r2SCAN meta-GGA run on non-crystalline Si3N4 with NH2 and NH, rearranged, then with added HF at an areal density of 1.7 nm⁻², recoil ejection of Si(NH2)2 from the surface, 1.16 nm² cell, 0 K, initial velocity along the outward normal given to the whole Si(NH2)2 unit, which is anchored by 2 Si-N bonds and whose Si sits 1.98 Å below the top atom (remark: a learned potential made the glass) finished: mean length of its Si-N bonds to the surface before the kick = 1.73 Å, mean Si–N bond distance within the group prior to the kick = 1.71 Å, mean N–H bond distance within the group prior to the kick = 1.01 Å, pre-recoil total Bader charge of the fragment = 1.60 e, initial Bader charge of the Si recoil atom = 3.10 e, mean partial charge from Bader analysis on the nitrogen attached to it before momentum transfer = -2.15 e